First-principles data

With r²SCAN, we obtain for an O atom (neighbours Zn at 1.89 Å (which has 4 O), Zn at 1.90 Å (4 O), In at 2.08 Å (5 O); 3.85 Å from the defect) at an O vacancy holding one H (charge -1; as H on metal; the missing O was bonded to 3 In and 1 Ga; nearest metals Ga at 2.0 Å, Ga at 2.2 Å, In at 2.3 Å, In at 2.3 Å and In at 2.9 Å) in amorphous InGaZnO4 (remark: not checked against measurements; a learned potential made the glass; metals trap two of the electrons, and in HSE06 such forms are almost never as stable as charge +1; includes a lasting rearrangement of the glass; without the cell's charged background, about 0.2 eV higher per unit of positive charge; with the core hole its sign may differ) an initial-state ΔBE(O 1s) vs. the O mean in the defect-free film of -0.23 eV and an initial-state O 1s core-level binding energy shift relative to the same atom in the defect-free structure of -0.80 eV.